Simulation summary

| Compound | Symmetry | Functional | Result |
|---|---|---|---|
| KNi2S2 | I4/mmm, No. 139 | r2SCAN meta-GGA | elastic stiffness constant C11 107 GPa; elastic stiffness constant C12 30.5 GPa; elastic stiffness constant C13 25.9 GPa; elastic stiffness constant C33 70.4 GPa; elastic stiffness constant C44 22.8 GPa; elastic stiffness constant C66 41.3 GPa |
| Y2NiIn8 | P4/mmm, No. 123 | r2SCAN meta-GGA | (ρλ)_max (worst transport axis) 27.1 ×10⁻¹⁶ Ω m² |
| NbO(PO4) | P4/n, No. 85 | r2SCAN meta-GGA | r²SCAN energy gap without spin-orbit interaction 3.82 eV |
| NbW2Te2Se4 | P3m1 | r2SCAN+rVV10 | size of the spin moment per niobium atom with spin-orbit interaction included 0.33 Bohr magnetons; net spin magnetic moment including spin–orbit interaction 0.83 μB per formula unit |